Computed values

A neutral nitrogen vacancy in orthorhombic Ca3Al2N4 (No. 19) was studied in DFT (r2SCAN), where its change of the net moment by a vacancy equals 1 μB.
A neutral selenium vacancy in trigonal Bi4GeSe7 (No. 164) was studied in r2SCAN+rVV10, where its change of the net moment by a vacancy equals 0.00 μB.
A neutral oxygen vacancy in monoclinic Ca2Ti3O8 (No. 12) was studied in hybrid DFT (HSE06), where its change of the net moment by a vacancy equals 0.00 μB.
A neutral Cu vacancy in YCu2ScTe4 (P2/m) was studied in r2SCAN+rVV10, where its change of the net moment by a vacancy equals 0.00 μB.
Within DFT (r2SCAN), a neutral Pt vacancy in Ho5Pt2Te2 (Cmce) (remark: 4f moments left out) is found to have a change of the net moment by a vacancy of 0.00 μB.
Within DFT (r2SCAN), a neutral magnesium vacancy in hexagonal BaMg6Ag4 (No. 187) is found to have a change of the net moment by a vacancy of 0.00 μB.
A neutral silver vacancy in rhombohedral Ag6MgF12 (No. 148) was studied in r2SCAN+rVV10, where its change of the net moment by a vacancy equals 1 μB.
Within DFT (r2SCAN), a neutral Zr vacancy in ZrSnO3 (R-3) is found to have a change of the net moment by a vacancy of 0.00 μB.
A neutral oxygen vacancy in tetragonal GaIrO4 (No. 109) was studied in DFT (r2SCAN), where its change of the net moment by a vacancy equals 0.15 μB.
Within r2SCAN+rVV10, a neutral oxygen vacancy in tetragonal Sr3Ti2O6 (No. 139) is found to have a change of the net moment by a vacancy of 0.68 μB.
A neutral magnesium vacancy in cubic ordered Mg0.75Zn0.25Te (No. 215) was studied in r2SCAN+rVV10, where its change of the net moment by a vacancy equals 0.00 μB.
Within hybrid DFT (HSE06), a neutral tellurium vacancy in tetragonal CuMgInTe3 (No. 122) is found to have a change of the net moment by a vacancy of 0.00 μB.
A neutral nitrogen vacancy in monoclinic La6Au2N (No. 14) was studied in DFT (r2SCAN), where its change of the net moment by a vacancy equals -2.01 μB.
A neutral oxygen vacancy in orthorhombic Li2V2Si2O9 (No. 60) was studied in r2SCAN+U, where its change of the net moment by a vacancy equals 2 μB.
Within DFT (r2SCAN), a neutral tellurium vacancy in tetragonal Sc5GeTe4 (No. 87) is found to have a change of the net moment by a vacancy of 0.00 μB.
A neutral selenium vacancy in trigonal K3BiAs6Se12 (No. 147) was studied in DFT (r2SCAN), where its change of the net moment by a vacancy equals 0.00 μB.
Within r2SCAN+rVV10, a neutral Se vacancy in TlCuHfSe3 (Cmcm) is found to have a change of the net moment by a vacancy of 0.00 μB.
Within DFT (r2SCAN), a neutral oxygen vacancy in perovskite LaPdO3 is found to have a change of the net moment by a vacancy of 0.00 μB.
Within DFT (r2SCAN), a neutral ruthenium vacancy in cubic MgTaRu2 (No. 225) is found to have a change of the net moment by a vacancy of 0.00 μB.
A neutral gallium vacancy in zinc-blende gallium arsenide was studied in DFT (r2SCAN), where its change of the net moment by a vacancy equals 0.00 μB.
Within DFT (r2SCAN), a neutral oxygen vacancy in rhombohedral Ba2Ta15O32 (No. 148) is found to have a change of the net moment by a vacancy of 0.00 μB.
A neutral Ag vacancy in Ag3Ge5P6 (I-43m) was studied in DFT (r2SCAN), where its change of the net moment by a vacancy equals 0.00 μB.
Within DFT (r2SCAN), a neutral vanadium vacancy in orthorhombic Ba2VN3 (No. 64) is found to have a change of the net moment by a vacancy of 1 μB.
A neutral tin vacancy in orthorhombic Sc2RhSn6 (No. 65) was studied in DFT (r2SCAN), where its change of the net moment by a vacancy equals 0.00 μB.
A neutral manganese vacancy in triclinic Cu7Mn11O24 (No. 1) was studied in r2SCAN+U, where its change of the net moment by a vacancy equals -7 μB.
A neutral indium vacancy in monoclinic InSb3Se6 (No. 11) was studied in DFT (r2SCAN), where its change of the net moment by a vacancy equals 0.00 μB.
Within r2SCAN+D4, a neutral tellurium vacancy in trigonal Bi4GeTe7 (No. 164) is found to have a change of the net moment by a vacancy of 0.00 μB.
A neutral Fe vacancy in UFeIr2 (P4/mmm) was studied in DFT (r2SCAN), where its change of the net moment by a vacancy equals -2.32 μB.
A neutral oxygen vacancy in tetragonal ordered Mg0.2Cd0.8O (No. 87) was studied in DFT (r2SCAN), where its change of the net moment by a vacancy equals 0.00 μB.
Within DFT (r2SCAN), a neutral nitrogen vacancy in orthorhombic Ti3SiN (No. 63) is found to have a change of the net moment by a vacancy of 0.00 μB.
Within r2SCAN+rVV10, a neutral magnesium vacancy in cubic ordered Mg0.75Cd0.25Te (No. 215) is found to have a change of the net moment by a vacancy of 0.00 μB.
Within r2SCAN+U, a neutral oxygen vacancy in trigonal K2Fe2O(BO3)2 (No. 150) is found to have a change of the net moment by a vacancy of 0.00 μB.